Computed values

According to G0W0@ωB97X-D3(BJ)//ωB97X-D3(BJ), gaseous SnCl2(py) (name: dichloro(pyridine)tin) has an E$_{B}$ of occupied level 1 (numbered from the HOMO, degenerate levels grouped) of 8.9 eV.

According to G0W0@ωB97X-D3(BJ)//ωB97X-D3(BJ), gaseous WF4(NH2) (name: amidotetrafluorotungsten) (remark: not checked against measurements) has an E$_{B}$ of occupied level 1 (numbered from the HOMO, degenerate levels grouped) of 8.8 eV, an E$_{B}$ of occupied level 2 (numbered from the HOMO, degenerate levels grouped) of 12.0 eV, an E$_{B}$ of occupied level 3 (numbered from the HOMO, degenerate levels grouped) of 14.3 eV, an E$_{B}$ of occupied level 4 (numbered from the HOMO, degenerate levels grouped) of 14.7 eV, an E$_{B}$ of occupied level 5 (numbered from the HOMO, degenerate levels grouped) of 15.2 eV and an E$_{B}$ of occupied level 6 (numbered from the HOMO, degenerate levels grouped) of 15.6 eV.

At the G0W0@ωB97X-D3(BJ)//ωB97X-D3(BJ) level, gaseous BH3(thf) (name: trihydrido(tetrahydrofuran)boron) shows an E$_{B}$ of occupied level 1 (numbered from the HOMO, degenerate levels grouped) of 10.6 eV, an E$_{B}$ of occupied level 2 (numbered from the HOMO, degenerate levels grouped) of 10.8 eV, an E$_{B}$ of occupied level 3 (numbered from the HOMO, degenerate levels grouped) of 12.1 eV, an E$_{B}$ of occupied level 4 (numbered from the HOMO, degenerate levels grouped) of 12.9 eV, an E$_{B}$ of occupied level 5 (numbered from the HOMO, degenerate levels grouped) of 13.3 eV and an E$_{B}$ of occupied level 6 (numbered from the HOMO, degenerate levels grouped) of 13.6 eV.

At the G0W0@ωB97X-D3(BJ)//ωB97X-D3(BJ) level, gaseous ZnMe(OSiMe3) (name: methyl(trimethylsiloxo)zinc) shows an E$_{B}$ of occupied level 1 (numbered from the HOMO, degenerate levels grouped) of 10.0 eV.

At the G0W0@ωB97X-D3(BJ)//ωB97X-D3(BJ) level, gaseous ReO2(OMe) (name: methoxodioxorhenium) (remark: not checked against measurements) shows an E$_{B}$ of occupied level 1 (numbered from the HOMO, degenerate levels grouped) of 9.0 eV, an E$_{B}$ of occupied level 2 (numbered from the HOMO, degenerate levels grouped) of 11.8 eV, an E$_{B}$ of occupied level 3 (numbered from the HOMO, degenerate levels grouped) of 12.3 eV, an E$_{B}$ of occupied level 4 (numbered from the HOMO, degenerate levels grouped) of 13.2 eV, an E$_{B}$ of occupied level 5 (numbered from the HOMO, degenerate levels grouped) of 13.6 eV and an E$_{B}$ of occupied level 6 (numbered from the HOMO, degenerate levels grouped) of 13.9 eV.

According to G0W0@ωB97X-D3(BJ)//ωB97X-D3(BJ), gaseous CF2BrCF2Br (name: 1,2-dibromotetrafluoroethane) has an E$_{B}$ of occupied level 1 (numbered from the HOMO, degenerate levels grouped) of 11.5 eV, an E$_{B}$ of occupied level 2 (numbered from the HOMO, degenerate levels grouped) of 11.7 eV, an E$_{B}$ of occupied level 3 (numbered from the HOMO, degenerate levels grouped) of 11.8 eV, an E$_{B}$ of occupied level 4 (numbered from the HOMO, degenerate levels grouped) of 12.0 eV, an E$_{B}$ of occupied level 5 (numbered from the HOMO, degenerate levels grouped) of 13.0 eV and an E$_{B}$ of occupied level 6 (numbered from the HOMO, degenerate levels grouped) of 14.6 eV.

At the G0W0@ωB97X-D3(BJ)//ωB97X-D3(BJ) level, gaseous Ca(O2CH)2 (name: bis(formato)calcium) shows an E$_{B}$ of occupied level 1 (numbered from the HOMO, degenerate levels grouped) of 11.5 eV.

According to G0W0@ωB97X-D3(BJ)//ωB97X-D3(BJ), gaseous InH3(C2H4) (name: (ethylene)trihydridoindium) has an E$_{B}$ of occupied level 1 (numbered from the HOMO, degenerate levels grouped) of 10.2 eV.

At the G0W0@ωB97X-D3(BJ)//ωB97X-D3(BJ) level, gaseous Pt(C2H4)(CO)3 (name: tricarbonyl(ethylene)platinum) (remark: not checked against measurements) shows an E$_{B}$ of occupied level 1 (numbered from the HOMO, degenerate levels grouped) of 8.4 eV, an E$_{B}$ of occupied level 2 (numbered from the HOMO, degenerate levels grouped) of 8.8 eV, an E$_{B}$ of occupied level 3 (numbered from the HOMO, degenerate levels grouped) of 10.8 eV, an E$_{B}$ of occupied level 4 (numbered from the HOMO, degenerate levels grouped) of 12.1 eV, an E$_{B}$ of occupied level 5 (numbered from the HOMO, degenerate levels grouped) of 13.5 eV and an E$_{B}$ of occupied level 6 (numbered from the HOMO, degenerate levels grouped) of 15.2 eV.

According to G0W0@ωB97X-D3(BJ)//ωB97X-D3(BJ), gaseous SnMe3(dmp) (name: (3-dimethylaminopropyl)trimethyltin) has an E$_{B}$ of occupied level 1 (numbered from the HOMO, degenerate levels grouped) of 8.6 eV.

At the G0W0@ωB97X-D3(BJ)//ωB97X-D3(BJ) level, gaseous AsH(NH2) (name: amidohydridoarsenic) (remark: not checked against measurements) shows an E$_{B}$ of occupied level 1 (numbered from the HOMO, degenerate levels grouped) of 7.7 eV, an E$_{B}$ of occupied level 2 (numbered from the HOMO, degenerate levels grouped) of 10.3 eV, an E$_{B}$ of occupied level 3 (numbered from the HOMO, degenerate levels grouped) of 10.8 eV, an E$_{B}$ of occupied level 4 (numbered from the HOMO, degenerate levels grouped) of 11.0 eV, an E$_{B}$ of occupied level 5 (numbered from the HOMO, degenerate levels grouped) of 11.6 eV and an E$_{B}$ of occupied level 6 (numbered from the HOMO, degenerate levels grouped) of 13.8 eV.

At the G0W0@ωB97X-D3(BJ)//ωB97X-D3(BJ) level, gaseous SiH2(PH3) (name: dihydrido(phosphine)silicon) shows an E$_{B}$ of occupied level 1 (numbered from the HOMO, degenerate levels grouped) of 8.1 eV, an E$_{B}$ of occupied level 2 (numbered from the HOMO, degenerate levels grouped) of 11.2 eV, an E$_{B}$ of occupied level 3 (numbered from the HOMO, degenerate levels grouped) of 11.5 eV, an E$_{B}$ of occupied level 4 (numbered from the HOMO, degenerate levels grouped) of 15.1 eV and an E$_{B}$ of occupied level 5 (numbered from the HOMO, degenerate levels grouped) of 16.6 eV.

At the G0W0@ωB97X-D3(BJ)//ωB97X-D3(BJ) level, gaseous PH (name: phosphorus monohydride) (remark: not checked against measurements) shows an E$_{B}$ of occupied level 1 (numbered from the HOMO, degenerate levels grouped) of 10.2 eV, an E$_{B}$ of occupied level 2 (numbered from the HOMO, degenerate levels grouped) of 11.9 eV, an E$_{B}$ of occupied level 3 (numbered from the HOMO, degenerate levels grouped) of 12.9 eV, an E$_{B}$ of occupied level 4 (numbered from the HOMO, degenerate levels grouped) of 18.5 eV and an E$_{B}$ of occupied level 5 (numbered from the HOMO, degenerate levels grouped) of 20.1 eV.

According to G0W0@ωB97X-D3(BJ)//ωB97X-D3(BJ), gaseous AlF3(NCMe) (name: (acetonitrile)trifluoroaluminium) has an E$_{B}$ of occupied level 1 (numbered from the HOMO, degenerate levels grouped) of 13.5 eV.

According to G0W0@ωB97X-D3(BJ)//ωB97X-D3(BJ), gaseous GeCl2(OiPr) (name: dichloro(isopropoxo)germanium) (remark: not checked against measurements) has an E$_{B}$ of occupied level 1 (numbered from the HOMO, degenerate levels grouped) of 9.2 eV, an E$_{B}$ of occupied level 2 (numbered from the HOMO, degenerate levels grouped) of 11.0 eV, an E$_{B}$ of occupied level 3 (numbered from the HOMO, degenerate levels grouped) of 11.2 eV, an E$_{B}$ of occupied level 4 (numbered from the HOMO, degenerate levels grouped) of 11.5 eV, an E$_{B}$ of occupied level 5 (numbered from the HOMO, degenerate levels grouped) of 11.8 eV and an E$_{B}$ of occupied level 6 (numbered from the HOMO, degenerate levels grouped) of 11.9 eV.

At the G0W0@ωB97X-D3(BJ)//ωB97X-D3(BJ) level, gaseous Ru(OH) (name: hydroxoruthenium) (remark: not checked against measurements) shows an E$_{B}$ of occupied level 1 (numbered from the HOMO, degenerate levels grouped) of 7.3 eV, an E$_{B}$ of occupied level 2 (numbered from the HOMO, degenerate levels grouped) of 7.6 eV, an E$_{B}$ of occupied level 3 (numbered from the HOMO, degenerate levels grouped) of 7.9 eV, an E$_{B}$ of occupied level 4 (numbered from the HOMO, degenerate levels grouped) of 8.6 eV, an E$_{B}$ of occupied level 5 (numbered from the HOMO, degenerate levels grouped) of 9.1 eV and an E$_{B}$ of occupied level 6 (numbered from the HOMO, degenerate levels grouped) of 9.7 eV.

At the G0W0@ωB97X-D3(BJ)//ωB97X-D3(BJ) level, gaseous AlMe(SH) (name: methyl(sulfanyl)aluminium) (remark: not checked against measurements) shows an E$_{B}$ of occupied level 1 (numbered from the HOMO, degenerate levels grouped) of 7.8 eV, an E$_{B}$ of occupied level 2 (numbered from the HOMO, degenerate levels grouped) of 10.0 eV, an E$_{B}$ of occupied level 3 (numbered from the HOMO, degenerate levels grouped) of 10.5 eV, an E$_{B}$ of occupied level 4 (numbered from the HOMO, degenerate levels grouped) of 11.0 eV, an E$_{B}$ of occupied level 5 (numbered from the HOMO, degenerate levels grouped) of 12.3 eV and an E$_{B}$ of occupied level 6 (numbered from the HOMO, degenerate levels grouped) of 12.9 eV.

According to G0W0@ωB97X-D3(BJ)//ωB97X-D3(BJ), gaseous HMe-amd (name: N,N'-dimethylacetamidine) has an E$_{B}$ of occupied level 1 (numbered from the HOMO, degenerate levels grouped) of 8.5 eV, an E$_{B}$ of occupied level 2 (numbered from the HOMO, degenerate levels grouped) of 9.1 eV, an E$_{B}$ of occupied level 3 (numbered from the HOMO, degenerate levels grouped) of 11.4 eV, an E$_{B}$ of occupied level 4 (numbered from the HOMO, degenerate levels grouped) of 13.3 eV, an E$_{B}$ of occupied level 5 (numbered from the HOMO, degenerate levels grouped) of 13.8 eV and an E$_{B}$ of occupied level 6 (numbered from the HOMO, degenerate levels grouped) of 14.1 eV.

At the G0W0@ωB97X-D3(BJ)//ωB97X-D3(BJ) level, gaseous B(OEt)2 (name: diethoxoboron) (remark: not checked against measurements) shows an E$_{B}$ of occupied level 1 (numbered from the HOMO, degenerate levels grouped) of 8.0 eV, an E$_{B}$ of occupied level 2 (numbered from the HOMO, degenerate levels grouped) of 10.9 eV, an E$_{B}$ of occupied level 3 (numbered from the HOMO, degenerate levels grouped) of 12.1 eV, an E$_{B}$ of occupied level 4 (numbered from the HOMO, degenerate levels grouped) of 12.2 eV, an E$_{B}$ of occupied level 5 (numbered from the HOMO, degenerate levels grouped) of 12.3 eV and an E$_{B}$ of occupied level 6 (numbered from the HOMO, degenerate levels grouped) of 13.5 eV.